DFT results

LDA+U gives Ag2InGaO4 [P-6m2] (remark: doubtful: the gap is so narrow that the bands may be inverted) a mean electron mass of 0.26 electron masses. r2SCAN meta-GGA gives Pb3SSeTe [P3m1] a mean electron mass of 0.16 electron masses. GGA-PBEsol gives cubic RbCdF3 [Pm-3m] a mean electron mass of 0.42 electron masses. revPBE gives YSeH [P-6m2] (+0.5% biaxial strain in the (0001) plane) a mean electron mass of 0.28 electron masses. GGA-PBE gives Al1 In1 N4 Sc2 [R-3m] (+1.2% biaxial strain in the (0001) plane) a mean electron mass of 0.52 electron masses. DFT-LDA predicts that rhombohedral KNbO3 [R3m] (+2% biaxial strain in the (0001) plane, other dimensions held) has a mean electron mass of 0.69 electron masses. SCAN predicts that HfZrO4 [P-4m2] has a mean electron mass of 0.88 electron masses. r2SCAN meta-GGA predicts that a two-dimensional (2D) nanosheet of ordered Hf0.5Zr0.5Se2 (remark: doubtful) has a mean electron mass of 0.33 electron masses. When unstrained O2 Ti1 (anatase, I41/amd) is measured, the electron mass is 1 m_e (approximate). r2SCAN meta-GGA gives O2 Ti1 [P3221] (+1.5% biaxial strain in the (0001) plane) a mean electron mass of 1.20 electron masses. DFT-LDA gives ordered ZnS0.75Se0.25 [P3m1] (+2% uniaxial strain along [0001]) a mean electron mass of 0.15 electron masses. GGA-PBEsol gives Co1 I4 K2 [P21/m] (+1.6% biaxial strain in the (001) plane) (remark: doubtful) a mean electron mass of 2.50 electron masses. Experimentally, unstrained Cd1 S1 (phase not stated) has an electron mass of 0.2 m_e (isotropic). DFT-LDA predicts that Cd1 S1 [P63mc] (+0.5% biaxial strain in the (10-10) plane) has a mean electron mass of 0.10 electron masses.